Simulation summary

CoNi₅ [Cmmm, No. 65]
functional: DFT (r2SCAN)
mean Bader charge (Co): 0.22 e
mean Bader charge (Ni): -0.04 e

La₁₅FeGe₉ [P6₃mc, No. 186]
functional: DFT (r2SCAN)
net moment: 0.05 μB per atom

CsLuCoSe₃ [Cmcm, No. 63]
functional: r2SCAN+rVV10
field gradient Vzz (Cs): 6.66 ×10²¹ V/m²
field gradient's asymmetry (Cs): 0.56
quadrupole coupling size (Cs): 0.552 MHz
highest NQR line (Cs): 0.115 MHz
field gradient Vzz (Lu): 7.50 ×10²¹ V/m²
field gradient's asymmetry (Lu): 0.14

CeSe2I2 [C2/m]
functional: r2SCAN+rVV10
volume: 36.3 Å³ per atom

calcium thioaluminate [Cccm, No. 66]
functional: DFT (r2SCAN)
energy above hull: 14 meV/atom
cohesive energy: 4.64 eV/atom
density: 2.40 g/cm³

SrCaAu [I4mm, No. 107]
functional: DFT (r2SCAN)
volume: 32.5 Å³ per atom

CaHfBi [P4/nmm, No. 129]
functional: r2SCAN+rVV10
states at the Fermi level per eV per atom of its element (Ca 3d): 0.084
states at the Fermi level per eV per atom of its element (Hf 5d): 0.66
states at the Fermi level per eV per atom of its element (Bi 6s): 0.003
states at the Fermi level per eV per atom of its element (Bi 6p): 0.039

CaLaZn2Si2 [P-3m1]
functional: DFT (r2SCAN)
volume: 21.9 Å³ per atom

Sc5Ga2Sn [I4/mcm]
functional: DFT (r2SCAN)
magnetisation: 0.056 T
spin polarisation at Fermi level: 24 %

Mg₃Pt₁₂Bi [P4/mmm, No. 123]
functional: DFT (r2SCAN)
states at the Fermi level: 0.74 per eV per atom

ordered Na₀.₅Li₀.₅ZnCl₃ [C2/c, No. 15]
functional: r2SCAN+rVV10
volume: 22.4 Å³ per atom

K₂BiWO₄(PO₄) [Ibca, No. 73]
functional: DFT (r2SCAN)
mean Bader charge (K): 0.89 e
mean Bader charge (Bi): 2.15 e
mean Bader charge (W): 2.91 e
mean Bader charge (P): 3.86 e
mean Bader charge (O): -1.34 e

Y2Pt3GaGe4 [P-4m2]
functional: DFT (r2SCAN)
energy of formation: -0.84 eV per atom

Ba₂Pt₇O₁₈ [P-1, No. 2]
functional: DFT (r2SCAN)
elastic constant (C24): -22.6 GPa
elastic constant (C25): -7.3 GPa
elastic constant (C26): -13.1 GPa
elastic constant (C34): -2.2 GPa
elastic constant (C35): -21.0 GPa
elastic constant (C36): 8.7 GPa

Zr6MnTe2 [P-62m]
functional: DFT (r2SCAN)
unscreened plasma energy of free electrons: 2.49 eV
least unscreened plasma energy over polarisations: 1.59 eV
lowest plasmon: 17.65 eV
sunlight absorbed by an opaque piece: 43 %
daylight through a 10 nm film: 22 %
width of hyperbolic range: 0.00 eV

C₁₆H₁₂CdCl₂N₄O₂ [C2/c, No. 15]
functional: r2SCAN+rVV10
energy above hull: 180 meV/atom
cohesive energy: 5.13 eV/atom
density: 2.01 g/cm³